Calculated properties

formula, system, method, remark, result
alpha-cristobalite SiO2 (101) surface carrying 4.9 × 10¹⁴ single silanols/cm², "band of the O-H stretch of hydrogen-bonded OH bonded to Si (one mode per cell) at the reacting site after the step O-Ru(C5H5)* + H2O + H2O → O-Ru(OH)* + CpH + H2O (earlier: RuCp2 binds at O-H and loses Cp as CpH), 1.6 nm² cell", rev-vdW-DF2, the product may have lower forms, mean length of the stretching bonds 0.999 Å
β-Si3N4(0001) with 6.0 NH2 and 6.0 NH per nm², "band of the antisymmetric N-H stretch of NH2 bonded to Si (one mode per cell) at the reacting site after the step N-H* + HfI4 → N-HfI3* + HI, 1.5 nm² cell", r2SCAN+rVV10, the product may have lower forms, mean length of the stretching bonds 1.012 Å; Cartesian force constant between the bond's two atoms (along the bond) 41.7 eV/Å²